{"formula": "Ag12InSn3 intermetallic", "sg": "P4/mmm", "case": "neutral Sn monovacancy (VSn) (site 2 of 2), 32-atom host supercell, chemical potentials taken from the elemental phases", "xc": "DFT (LDA)", "remark": "doubtful: it includes the strain energy of another functional's geometry", "E_f [eV]": 1.26}
{"formula": "Hf2Ti3VN6 (hafnium titanium vanadium nitride)", "sg": "Pm", "case": "neutral vanadium-on-Ti antisite (site 1 of 3), 24-atom host supercell, chemical potentials taken from the elemental phases", "xc": "DFT-PBEsol", "remark": "doubtful: it relaxed to a cell whose proportions differ from the given one's by over 8%", "E_f [eV]": 1.58}
{"formula": "MoTiSeTe3", "sg": "P3m1", "case": "neutral Te monovacancy (VTe) (site 2 of 6), 36-atom host supercell, chemical potentials taken from the elemental phases", "xc": "MACE-MPA-0 (machine-learned potential)", "remark": "doubtful: it includes the strain energy of another functional's geometry", "E_f [eV]": 0.72}
{"formula": "MoTaS3Se", "sg": "R3m", "case": "neutral Se-on-S antisite (SeS) (site 2 of 3), 24-atom host supercell, chemical potentials taken from the elemental phases", "xc": "rVV10", "E_f [eV]": 0.70}
{"formula": "ZrHf4S8Te2", "sg": "P3m1", "case": "neutral S monovacancy (VS) (site 4 of 8), 45-atom host supercell, chemical potentials taken from the elemental phases", "xc": "rVV10", "E_f [eV]": 4.12}
{"formula": "Pd2AuSi4 (palladium gold silicide)", "sg": "R-3m", "case": "neutral Si-on-Au antisite (SiAu), 28-atom host supercell, chemical potentials taken from the elemental phases", "xc": "DFT-r2SCAN", "E_f [eV]": 0.77}
{"formula": "Mo3ReS4Se4", "sg": "Pmm2", "case": "neutral Se-on-Mo antisite (site 3 of 3), 24-atom cell, from the pure elements", "xc": "BEEF-vdW", "remark": "doubtful: it includes the strain energy of another functional's geometry", "E_f [eV]": 5.76}
{"formula": "HfSnPtS6 (hafnium tin platinum sulfide)", "sg": "P3m1", "case": "neutral Pt-on-Sn antisite (PtSn), 36-atom host supercell, chemical potentials taken from the elemental phases", "xc": "mBEEF", "remark": "doubtful: it includes the strain energy of another functional's geometry", "E_f [eV]": -0.26}
{"formula": "Al3Ga2BAs6", "sg": "Cm", "case": "neutral Ga self-interstitial (Ga_i), 72-atom host supercell, chemical potentials taken from the elemental phases", "xc": "r2SCAN+D3(BJ)", "remark": "doubtful: it includes the strain energy of another functional's geometry", "E_f [eV]": 1.37}
{"formula": "ZnCdSSe", "sg": "R3m", "case": "neutral S monovacancy (VS) (site 3 of 4), 48-atom host supercell, chemical potentials taken from the elemental phases", "xc": "DFT (LDA)", "remark": "doubtful: it includes the strain energy of another functional's geometry", "E_f [eV]": 2.96}
{"formula": "TiWCo8Al2 intermetallic", "sg": "P3m1", "case": "neutral Co-on-Al antisite (CoAl) (next to 3 Al, 12 Co and 1 Ti), 36-atom host supercell, chemical potentials taken from the elemental phases", "xc": "MACE-MPA-0 (machine-learned potential)", "E_f [eV]": 0.99}
{"formula": "CaCu2Al2 intermetallic", "sg": "I4/mmm", "case": "neutral Cu monovacancy (VCu) (4-fold site), 30-atom host supercell, chemical potentials taken from the elemental phases", "xc": "DFT-PBEsol", "E_f [eV]": 0.53}